KNaSn2Br6 (space group R3); PET-OMat-S (machine-learned potential); formation energy -1.28 eV/atom
Ga2TeS (space group R3m); PET-OMat-S+D3(BJ) (machine-learned potential); formation energy -0.45 eV/atom
Mg3PbSe4 (space group I-42m); rMS-RPBEl; formation energy -0.99 eV/atom
BaSrHfPtO6 (space group Cm); DFT (PBEsol); formation energy -2.52 eV/atom